{"compound": "La4PdO7", "space_group": "C2/m", "method": "r2SCAN meta-GGA", "E_form [eV/atom]": -3.20}